At the GGA-PBEsol level, LiAgO (space group F4̄3m) shows a mixing energy relative to Li₂O and Ag₂O in the Fm3̄m structure of 168.3 meV per atom.